Computed values

Crystal, Space group, Functional, Calculated VBM–CBM gap [eV]
monoclinic TlCd5O(OH)6F5, Pm, evGW0, 3.39